Q: What does DFT (PBEsol) give for ordered Hf0.5Ti1.5CoAu [No. 8]?
A: The density of states within about 0.4 eV of the Fermi level is 0.871 states/eV per atom and the energy of mixing from Hf2CoAu and Ti2CoAu in the P21/m structure is 19.16 meV/atom.

Task: estimate the r2SCAN meta-GGA result for Ti5TaCo4 [No. 123].
Answer: formation energy -0.33 eV/atom

Task: estimate the DD-r²SCANH result for the V_O× defect (4-fold site) in calcium tungsten oxide (CaWO4) [No. 13] (24-atom cell).
Answer: theoretical gap between filled and empty levels 3.099 eV

Q: What does HSE06 hybrid DFT give for the V_Mo× defect (6-fold site) in Mo9NiSi6 [No. 5] (32-atom cell, from the pure elements) (remark: doubtful: it includes the strain energy of another functional's geometry)?
A: The formation energy is 0.65 eV.

Q: What does DFT-LDA give for the (0001) surface plane of Sr3IrN3 [No. 176] (13.1 Å film)?
A: The ionization potential is 2.30 eV.

Task: estimate the r2SCAN meta-GGA result for Ti2CrN3 [No. 164].
Answer: lattice constant a 2.992 Å and lattice constant c 14.36 Å

Task: estimate the r2SCAN meta-GGA result for a neutral Cu interstitial in Ba3Hf2VO9 [P-3m1] (30-atom cell).
Answer: spin polarisation near the Fermi level 89.55 %, net spin moment of the cell 3 μB and largest spin moment on one atom 1.514 μB

Task: estimate the r2SCAN meta-GGA result for ordered Ga0.5Al0.5P0.5Sb0.5 [No. 10].
Answer: lattice constant a 7.157 Å, lattice constant b 4.121 Å, lattice constant c 7.178 Å, density 4.136 g/cm³, mean distance to the nearest neighbour 2.463 Å and β of the conventional cell 108.9 °

Q: What does r2SCAN meta-GGA give for Bi12As4SbS23 [No. 8]?
A: The largest spin moment on one atom is 0.243 μB.

Q: What does DFT (PBEsol) give for Pd5AgSn3 [P63/mcm]?
A: The theoretical band gap is 0.00 eV.

Task: estimate the r2SCAN meta-GGA result for Ba2Cu3O5 [No. 12].
Answer: density of states within about 0.4 eV of the Fermi level 0.304 states/eV per atom

Task: estimate the DFT (PBEsol) result for the Pt_Au defect in Nb6RhAu [No. 200] (1 in 4).
Answer: substitution energy -1.10 eV

Task: estimate the vdW-DF-C09 result for PbBi3Fe3TiO12 [P1] (remark: not the ground state).
Answer: theoretical gap between filled and empty levels 0.052 eV

Task: estimate the r2SCAN meta-GGA result for the (100) surface plane of YInV2O8 [No. 119] (3.5 Å film).
Answer: surface energy 0.72 J/m2

Task: estimate the HSE12 result for the Br_I defect in a sheet of ZrS2I2 (1 in 12).
Answer: ionization potential 6.98 eV

Q: What does r2SCAN meta-GGA give for the V_Al× defect (site 1 of 6) in Al3PAsSb [No. 1] (48-atom cell)?
A: The theoretical widest gap near the Fermi level is 1.135 eV and the theoretical gap between filled and empty levels is 0.000 eV.